Simulation summary

[r2SCAN+rVV10] Ga2SbAs [I-42d]: calculated band gap = 0.70 eV [measured: GaAs0.5Sb0.5 (alloy, F-43m): band gap 0.81 eV]
[HSE06] double perovskite LiLa₂SbO₆: calculated band gap = 6.07 eV
[evGW0] layered lithium niobite: calculated band gap = 2.54 eV
[HSE06] orthorhombic Na₂W₂O₇ (sodium ditungstate) [Cmc2₁, #36]: calculated band gap = 3.55 eV
[HSE06] orthorhombic BaCr₂O₄ [Pmmn, #59]: calculated band gap = 3.78 eV
[HSE06+D3] tetragonal CuGa₃As₂Te₂ [P4̄m2, #115]: calculated band gap = 1.08 eV
[r2SCAN] tetragonal CaY₂O₂ [I4/mmm, #139]: calculated band gap = 0.00 eV
[G0W0 with spin-orbit coupling] trigonal AlGeTe₃ [P3̄1m, #162]: calculated band gap = 1.66 eV
[GW (G0W0@r2SCAN)] rhombohedral NaInO₂ (sodium indate) [R3̄m, #166]: calculated band gap = 4.24 eV [measured: band gap 3.9 eV (powder)]
[r2SCAN] rhombohedral RbNbO₃ (rubidium niobate) [R3m, #160], treated as non-magnetic: calculated band gap = 3.03 eV
[HSE06] hexagonal LiIO₄·3H₂O [P6₃mc, #186]: calculated band gap = 4.38 eV
[HSE06] hexagonal CaP (calcium monophosphide) [P6̄2m, #189]: calculated band gap = 0.99 eV
[HSE06] w-boron nitride: calculated band gap = 6.53 eV [measured: BN (phase not stated): band gap 6.4 eV (300 K, indirect)]
[r2SCAN] hexagonal WRu₃ [P6̄m2, #187]: calculated band gap = 0.00 eV
[HSE06+D3] CuBe2GaTe4 [I-4]: calculated band gap = 1.59 eV
[r2SCAN] delta-NiIn [Pm3̄m, #221]: calculated band gap = 0.00 eV
[r2SCAN+rVV10] rhombohedral Ag₃AuS₂ [R3̄m, #166]: calculated band gap = 1.97 eV
[HSE06] trigonal LiAg₄F₅ [P3m1, #156]: calculated band gap = 0.35 eV
[HSE06] trigonal Li₂BaTe₂ [P3̄m1, #164]: calculated band gap = 2.87 eV
[HSE06] monoclinic Sr₄V₄O₁₁ [C2/m, #12]: calculated band gap = 1.58 eV
[PBEsol] orthorhombic Ba₄In₆O₁₃ [Iba2, #45]: calculated band gap = 0.44 eV
[rev-vdW-DF2] 2Ha-tantalum diselenide: calculated band gap = 0.00 eV [measured: band gap 0 eV (2H, a metal, no gap)]
[r2SCAN+rVV10] TlTb4Te3 [P2/c] (remark: 4f levels left out): calculated band gap = 0.00 eV
[HSE06] Ca3Ag2Zn2P4 [P-3m1]: calculated band gap = 0.09 eV
[r2SCAN+rVV10] monoclinic Tl₂ThTe₃ [C2/m, #12]: calculated band gap = 1.58 eV
[r2SCAN] cubic ScTe (scandium monotelluride) [Fm3̄m, #225]: calculated band gap = 0.00 eV
[HSE06] tetragonal In₂GeS [I4̄2d, #122]: calculated band gap = 0.62 eV
[r2SCAN] monoclinic Sr₂Sc₂O₅ [C2/m, #12]: calculated band gap = 4.14 eV
[DD-r2SCANH with spin-orbit coupling] KGe3As3 [Pnma]: calculated band gap = 1.30 eV
[evGW0] monoclinic YAl₃N₄ [Cm, #8]: calculated band gap = 4.24 eV
[HSE06] tetragonal Fe₂AuGaTe₄ [I4̄2m, #121]: calculated band gap = 1.54 eV
[HSE06] trigonal Ga₃SiCN₃ [P3m1, #156]: calculated band gap = 3.48 eV